bare (110)-oriented surface of rutile-structured TiO₂, surface Ti atom (bonded to 5 O, and to S of the adsorbate; 1.0 Å below the adsorbate-free surface's top heavy atom) beside the adsorbed product of the step H2S → SH* + H* (H2S dissociates at a bond to H), adsorbed at an areal density of 0.87/nm²; PBEsol ΔSCF on r2SCAN+rVV10 geometries (remark: its lab check passed, but had no case like this; the product may have lower forms; less sure for a transition metal in a compound); Ti 2p3/2 chemical shift referenced to the substrate's own Ti 2p3/2 line: -0.07 eV
bare TiSi₂ (001) substrate (C54 phase), surface Ti atom (bonded to H and 8 Si, and to Se of the adsorbate; level with the adsorbate-free surface's top heavy atom) beside reacted H2Se (split into HSe (on Si and Ti) and H (on Si and Ti)), adsorbed at an areal density of 0.64/nm²; r2SCAN ΔSCF on r2SCAN+rVV10 geometries (remark: its lab check passed, but had no case like this; the thin slab distorts; the surface is metastable, as it has a lower form; other products may be lower); Ti 2p3/2 chemical shift referenced to the substrate's own Ti 2p3/2 line: 0.63 eV; initial-state Ti 2p3/2 chemical shift referenced to the substrate signal: 0.98 eV; Ti 2p3/2 core-level shift from the substrate line (final-state part only): -0.35 eV